Simulation summary

| compound | space group | system | theory | remark | result |
|---|---|---|---|---|---|
| Rh(111)/Si-terminated 3C-SiC(111) coincidence interface containing C | - | one solute atom per 0.75 nm², matched at 4:3 surface cells, rotated by 30°, SiC strained by 0.7% and 0.7% | DFT-PBEsol | the same calculation in r2SCAN missed its lab check; an idealized interface, with no sites tried inside the SiC; the conductor would break within itself first | change in ideal work of separation per segregant atom, Rice-Wang thermodynamic model, segregant on the Rh fracture surface (negative if embrittling) -0.30 eV |
| 4H-SiC | P6_3mc, no. 186 | Mg incorporated on the Si sublattice adjacent to the H interstitial (Mg_Si–H_i), 4H polytype, charge +1, spin 1, on the quasi-cubic site of Si, about Cs symmetry, nucleus: C with 3 Si at 1.85 to 1.86 Å and 1 Mg at 2.16 Å, 3.39 Å from the atom with the most spin | r²SCAN on HSE06 geometries | - | spin-up minus spin-down electron count in the atom's Voronoi cell 0.315 electrons |
| F dopant at the O site of amorphous In-Ga-O with cation ratio In:Ga = 1:1 | - | at an O site originally bonded to Ga at 1.82 Å, Ga at 2.01 Å, In at 2.16 Å, In at 2.20 Å | DD-PBE0 | a learned potential made the glass; not checked against measurements; one site in one model | energy of the oxygen vacancy filling reaction with half a molecule of F2 (defect charge 0 unfilled and +1 filled, Fermi level at the conduction band minimum, negative if favoured) -3.83 eV; energy of the oxygen vacancy filling reaction with half a molecule of F2 (defect charge +2 unfilled and +1 filled, Fermi level at the conduction band minimum, negative if favoured) -4.03 eV |
| •Si≡C3 defect near the interface of SiO2 on polar-face 4H-SiC in model 2 | - | 0.8 Å into the 4H-SiC from interface 1, the Si face, (0001), of 4H-SiC against SiO2 | HISS | one site in one model; the same calculation in HSE06 failed its lab check | effective correlation energy U_eff at charge state 0 1.36 eV |
| gaseous CH3CO⁺ | - | singlet, cation of: acetyl radical | ωB97X-D3(BJ) | - | net Hirshfeld charge on the CH3 fragment 0.46 e; Hirshfeld charge q of the C atom without C–H bonds 0.46 e; Hirshfeld partial charge on oxygen 0.08 e |
| dissociative electron ionisation of isolated TiCl2(NH2) (products: TiCl2, NH2⁺, 2 e⁻) | - | - | CCSD(T)//ωB97X-D3(BJ) | not checked against measurements | 0 K thermochemical threshold energy 15.13 eV |
| acetic acid adsorbed on bare NiSi(010), in the setting Pnma, whose b is the shortest axis | - | coverage 0.89 per nm², reacted: split into C2H3O (on Ni and Si) and OH (on Si), 1 C-O bond opened | rev-vdW-DF2 | not checked against measurements; the thin slab distorts; the surface is metastable, as it has a lower form; other products may be lower | energy change on reactive adsorption of the gas-phase molecule (negative if exothermic) -2.49 eV |
| the reaction CH2CCH* → CH2CC* + H* on N-terminated ε-TaN(10-11) | - | - | RPBE//rev-vdW-DF2 | not checked against measurements | ΔE_rxn (species adsorbed separately) 0.00 eV |
| decomposition of chemisorbed or physisorbed AlH(CH3)Cl to surface-bound Al(CH3)Cl and H on Al/Co-terminated CoAl(110) | - | - | rev-vdW-DF2 | this method puts whole depositions too far uphill | ΔE_rxn (species adsorbed separately) -0.15 eV |
| MoO2Br + CH3Br abstraction channel of the gas-phase MoO2Br2 + CH3 reaction | - | - | transition-state theory with Eckart tunneling on PW6B95-D3(BJ)//ωB97X-D3(BJ) | not checked against measurements | log10 k at 100 °C (high-pressure limit, k in cm³ molecule⁻¹ s⁻¹) -17.2; log10 k at 200 °C (high-pressure limit, k in cm³ molecule⁻¹ s⁻¹) -16.3; log10 k at 300 °C (high-pressure limit, k in cm³ molecule⁻¹ s⁻¹) -15.7; log10 k at 400 °C (high-pressure limit, k in cm³ molecule⁻¹ s⁻¹) -15.2 |
| amorphous In-Zn oxide (In:Zn = 2:1) | - | O atom (bonded to 5 In at 2.22 to 2.62 Å), defect-free, quenched sample 1 | DFT-r2SCAN | such values missed their lab check; a learned potential made the glass | C_Q(¹⁷O) -1.03 MHz; quadrupolar asymmetry 0.88 |
| amorphous indium zinc oxide with an atomic In:Zn ratio of 1:3 | - | Zn atom (bonded to 4 O; 3.29 Å from the defect) at interstitial H (charge -1; as H on metal; nearest metals Zn at 1.7 Å, Zn at 1.8 Å, In at 2.7 Å, Zn at 2.7 Å and Zn at 2.9 Å) | DFT-r2SCAN | such values missed their lab check; a learned potential made the glass; usually not the lowest form at this charge | ⁶⁷Zn NQCC (C_Q) -16.3 MHz; quadrupolar asymmetry 0.86 |
| α-quartz SiO2(0001) with 9.7 F per nm² | - | band of the Si-F stretch of F bonded to Si (the lower in wavenumber of 2 such; one mode per cell), 1.4 nm² cell | rev-vdW-DF2 | - | mean length of the bonds involved in the stretch 1.589 Å |
| non-crystalline HfO2 with an areal fluorine density of 6.7 atoms nm⁻² | - | reaction BuSH → SBu* + H* (by S-H scission; BuSH = butanethiol), 1.19 nm² cell | rev-vdW-DF2//r²SCAN+rVV10 | not checked against measurements; one patch of a glass that a learned potential made; the slab has a lower form | ΔE, separated reactants → adsorbed products -0.38 eV |
| diamond-cubic Ge | Fd-3m | Y on Ge's site, at the measured lattice, charge +1, atom: Ge with 3 Ge at 2.40 to 2.63 Å and 1 Y at 2.69 Å, 2.6 Å from the defect | PBEsol ΔSCF on r²SCAN geometries | such values missed their lab check; one k-point can split like atoms by about 0.3 eV; less sure, as charge may have moved towards the hole | Ge 2p core-electron binding energy shift (ΔCEBE) relative to the pristine lattice -0.39 eV |
| elementary step CH2C(CH)C(CH2)CH2* → CH2C(CH2)C(CH)CH* + H* on the Ru/Si-terminated (110) surface of RuSi in the CsCl structure type | - | - | r²SCAN+rVV10//rev-vdW-DF2 | not checked against measurements; the surface itself rearranges | ΔE_rxn (species adsorbed separately) 0.21 eV |
| monoclinic ZrO2 | P21/c | Al on Zr's site, net spin 2 μB at charge +1 and 1 μB at charge 0 | HISS | the same atoms are lower as another defect | total mass-weighted distortion ΔQ (+1/0) 2.52 amu^½ Å; largest shift in atomic position between the relaxed +1 and 0 charge states 0.14 Å |
| Zr | P6_3/mmc, no. 194 | O_i migration | r²SCAN+rVV10 on rescaled r²SCAN geometries | the same calculation in r2SCAN missed its lab check on diffusivities | activation barrier for 3D migration neglecting zero-point vibrational energy 2.09 eV; 3D diffusion barrier with r2SCAN zero-point correction 2.08 eV |
| gaseous pentakis(dimethylamido)niobium (Nb(NMe2)5) | - | N atom (bonded to 2 C and Nb; N-C 1.45 Å, N-Nb 1.99 Å), isolated molecule | r²SCAN on r²SCAN+rVV10 geometries | - | Bader charge on N in the ground state -1.27 e; final-state Bader charge of N, including the core-hole charge -1.19 e |
| amorphous InGaZnO4 with 6.9×10¹⁴ OH/cm² | - | reaction O-TiCl3* + H2O → O-TiCl2(OH)* + HCl (co-reactant's ligand exchange; following O-H* + TiCl4 → O-TiCl3* + HCl; the grafted Ti is bonded to one O and one OH of the surface), 1.16 nm² cell | transition-state theory on ωB97M-V//r²SCAN+rVV10 | r2SCAN+rVV10 missed its lab check on barriers; one patch of a glass that a learned potential made; the products lie above the transition state | log10 of the rate coefficient in s⁻¹ for crossing the barrier out of the adsorbed state at 300 °C 7.3; log10 of the rate coefficient in s⁻¹ for crossing the barrier out of the adsorbed state at 400 °C 8.2 |
| parallel bilayer of WSi2N4 on MoSi2N4 sliding from AbBcBbA BcCaCcB to AbBcBbA CaAbAaC stacking | - | sites lettered from the bottom, anions in capitals, strained to a common lattice | optB86b-vdW | not checked against measurements | unit-cell parameter 2.906 Å; Δ(V_vac,top − V_vac,bottom) -278.9 mV; switchable 2D sheet polarization (half the size of the change in dipole per area normal to the plane) 1.235 pC/m |
| fluorinated silica glass (SiOF) at 7 at.% F (simulated as Si36F8O68) | - | reaction Si-O + NH3 → Si-NH2 + H-O of one molecule with one Si-O bond, at one 1.62 Å bond picked as typical, with the attacked Si bonded to 4 O, and the leaving O to 2 Si at an angle of 141° to the bond, at the transition state | r²SCAN+rVV10 | the glass is a bond-switching model | magnitude of the imaginary frequency with all other glass atoms fixed 159 1/cm; internuclear distance r between the attacked silicon and the leaving oxygen 2.59 Å; distance between the attacked Si and the N of the molecule 1.83 Å; separation between the incoming molecule's N and the transferred H 1.07 Å; d(O_leaving–H_transferred) 1.60 Å |
| bare Ru(0001) | - | reaction [C7H5O]* + HfCl4 → Cl* + [C7H5O]HfCl3* at a full inhibitor layer of benzaldehyde (bound by benzaldehyde → C7H5O* + ½ H2; 2.5 per nm²), 1.57 nm² cell, gas at 10 Pa | transition-state theory on rev-vdW-DF2//r²SCAN+rVV10 | not checked against measurements; an unconfirmed saddle; the product can fall back, so it assumes a further step that takes 1 s; with estimated vibrations | log10 of the net rate per site in s⁻¹ at 150 °C, ignoring competing reactions -2.5; log10 of the net rate per site in s⁻¹ at 250 °C, ignoring competing reactions -4.1; log10 of the net rate per site in s⁻¹ at 350 °C, ignoring competing reactions -5.5 |
| one Sn atom filling a single Ti vacancy 1.0 Å beneath the Si-terminated (111) facet of TiSi2 (C54) | - | axes a < b < c, Sn relaxes off the site | RPBE on rescaled rev-vdW-DF2 geometries | the same calculation in rev-vdW-DF2 missed its lab check on pure metals; the clean surface is partly reconstructed | E_sub (Sn replacing Ti, solid α-Sn and solid Ti references) 1.93 eV; energy change on moving the impurity to this site from an equivalent site 4.7 Å below the surface -2.64 eV |
| decomposition of adsorbed CH2NH to adsorbed CH2 and adsorbed NH on the Ni(111) surface | - | - | RPBE//rev-vdW-DF2 | - | activation energy from the adsorbed reactant 0.88 eV; ETS relative to the gas-phase reactant 0.47 eV |
| the gas-phase dissociative ionization e⁻ + CuCp(PMe3) → CuCp + PMe3⁺ + 2 e⁻ | - | - | r²SCAN-D4//ωB97X-D3(BJ) | not checked against measurements | 0 K thermochemical threshold energy 10.16 eV |
| Ag3Sn | Pmmn | slip by [001] on (010), between atomic planes 2.40 Å apart, axes b < c < a | DFT-r2SCAN | - | modulus of the Burgers vector for this slip 5.199 Å |
| CuAl2 | I4/mcm | Li migration by the vacancy mechanism, on Al's site, paired with a vacancy of Al | optB86b-vdW on r²SCAN geometries | not checked against measurements; an upper bound; activation energies built on it missed their lab check | activation energy for migration within the (110) plane 0.97 eV; upper bound on the migration barrier for three-dimensional diffusion 1.33 eV; peak energy of the highest impurity–vacancy exchange step, measured from the most strongly bound impurity–vacancy pair 0.63 eV |
| the reaction SiFCH3* → SiCH3* + F* on Si-terminated TaSi2(10-12) | - | - | r²SCAN+rVV10//rev-vdW-DF2 | the same calculation in rev-vdW-DF2 missed its lab check; the surface itself rearranges | activation energy from the adsorbed reactant 0.30 eV |
| the reaction SiOH* → OH* + Si* on Mo(111) | - | - | harmonic transition-state theory on rev-vdW-DF2 | this method missed its lab check on barriers | log10 of the forward rate constant in s⁻¹ at 200 °C 10.7; log10 of the forward rate constant in s⁻¹ at 300 °C 11.1; log10 of the forward rate constant in s⁻¹ at 400 °C 11.4; log10 of the reverse rate constant in s⁻¹ at 300 °C, per site at unit coverages 6.8 |
| the gas-phase dissociative ionization e⁻ + MoH → Mo + H⁺ + 2 e⁻ | - | - | ωB97M-V//ωB97X-D3(BJ) | not checked against measurements | 0 K thermochemical threshold energy 15.82 eV |
| amorphous indium gallium zinc oxide with an atomic ratio of In:Ga:Zn = 2:1:1 | - | In atom (bonded to 5 O; to 6 O without the defect; 3.67 Å from the defect) at interstitial H (charge -1; as H on metal; nearest metals Zn at 1.6 Å, In at 1.8 Å, In at 3.2 Å, In at 3.4 Å and Ga at 3.5 Å) | DFT-r2SCAN | not checked against measurements; a learned potential made the glass; usually not the lowest form at this charge; includes a lasting rearrangement of the glass; without the cell's charged background, about 0.2 eV higher per unit of positive charge; with the core hole its sign may differ | initial-state In 1s core-level binding energy shift relative to the In average in the defect-free film 0.04 eV; initial-state chemical shift of the In 1s XPS binding energy from the same atom's defect-free value 0.08 eV |